Compound & Case & Method & Longest carbon-oxygen bond length in the adsorbate [Å] \\
\hline
Ru(tmm)(CO)3 adsorbed on Al-terminated RuAl(100) precovered with 1.9 tmm per nm² & 1.61 nm² cell, tmm: trimethylenemethane & rev-vdW-DF2 & 1.34 \\